compound	symmetry	functional	result
Ge3 La1 Ru1	I4mm	r2SCAN	elastic modulus c11 186 GPa; elastic modulus c12 58.1 GPa; elastic modulus c13 72.2 GPa; elastic modulus c33 168 GPa; elastic modulus c44 48.6 GPa; elastic modulus c66 54.2 GPa
Ag3 Ca4 Cu1	Pmm2	r2SCAN	elastic modulus c11 46.4 GPa; elastic modulus c12 32.7 GPa; elastic modulus c13 28.8 GPa; elastic modulus c22 61.6 GPa; elastic modulus c23 33.5 GPa; elastic modulus c33 56.5 GPa
Sr2Pd3AlGe4	P-4m2	r2SCAN	elastic modulus c11 132 GPa; elastic modulus c12 51.9 GPa; elastic modulus c13 73.7 GPa; elastic modulus c33 132 GPa; elastic modulus c66 25.0 GPa
Ga3 Ho1 Ru1	Pm-3m	r2SCAN	elastic modulus c11 185 GPa; elastic modulus c12 94.0 GPa; elastic modulus c44 85.8 GPa
Ga1 La2 Sb1	Cmcm	r²SCAN+rVV10	elastic modulus c11 105 GPa; elastic modulus c12 32.5 GPa; elastic modulus c13 48.8 GPa; elastic modulus c22 65.8 GPa; elastic modulus c23 25.9 GPa; elastic modulus c33 96.7 GPa
Fe1 N2 Sr1	P-1	r2SCAN	elastic modulus c45 -1.5 GPa; elastic modulus c46 -0.1 GPa; elastic modulus c56 6.1 GPa
Ni9 Si1 V2	P4/mmm	r2SCAN	elastic modulus c11 324 GPa; elastic modulus c12 188 GPa; elastic modulus c13 186 GPa; elastic modulus c33 325 GPa; elastic modulus c44 133 GPa; elastic modulus c66 143 GPa
B4 Co5 Mg2	Fmmm	r2SCAN	elastic modulus c44 133 GPa; elastic modulus c55 96.7 GPa; elastic modulus c66 77.9 GPa
Li8 O6 Pb1	R-3	r2SCAN	elastic modulus c15 -24.2 GPa
As2 P1 Te3 Y6	C2/m	r²SCAN+rVV10	elastic modulus c11 169 GPa; elastic modulus c12 24.7 GPa; elastic modulus c13 32.5 GPa; elastic modulus c22 139 GPa; elastic modulus c23 64.7 GPa; elastic modulus c33 130 GPa
C14H14CdN2O5	P-1	r²SCAN+rVV10	elastic modulus c11 26.0 GPa; elastic modulus c12 11.2 GPa; elastic modulus c13 10.7 GPa; elastic modulus c22 68.2 GPa; elastic modulus c23 26.5 GPa; elastic modulus c33 32.0 GPa
P2 Sb1	C2/m	r²SCAN+rVV10	elastic modulus c44 16.3 GPa; elastic modulus c55 12.6 GPa; elastic modulus c66 4.8 GPa; elastic modulus c15 0.8 GPa; elastic modulus c25 -5.2 GPa; elastic modulus c35 -15.4 GPa
C3 Hf8 N4	C2/m	r2SCAN	elastic modulus c11 504 GPa; elastic modulus c12 120 GPa; elastic modulus c13 122 GPa; elastic modulus c22 492 GPa; elastic modulus c23 120 GPa; elastic modulus c33 490 GPa
Nb1 Se4 V1	P2/m	r²SCAN+rVV10	elastic modulus c46 -0.2 GPa
VPO4·2H2O	P2_1/c	r²SCAN+U	elastic modulus c46 1.7 GPa
Au3 Cu2 Ta1	P4/mmm	r2SCAN	elastic modulus c11 209 GPa; elastic modulus c12 153 GPa; elastic modulus c13 163 GPa; elastic modulus c33 184 GPa; elastic modulus c44 90.0 GPa; elastic modulus c66 53.8 GPa